Calculated properties

compound  space group  functional  remark  electronic density of states near the Fermi level (within about 0.2 eV) [states/eV per atom]
Sr2BiBr2  I4/mmm, tetragonal  HSE  doubtful  0.245